dissociation of adsorbed MoOI2 into MoI2* and O* on Si-terminated Mo3Si(110) by harmonic transition-state theory on RPBE//rev-vdW-DF2 (remark: the saddle has no imaginary mode on a rigid slab) -> log10 of the forward rate constant in s⁻¹ (200 °C) 3.6, log10 of the forward rate constant in s⁻¹ (300 °C) 5.1, log10 of the forward rate constant in s⁻¹ (400 °C) 6.2, log10 of the backward rate constant in s⁻¹ (300 °C, per site at unit coverages) 6.4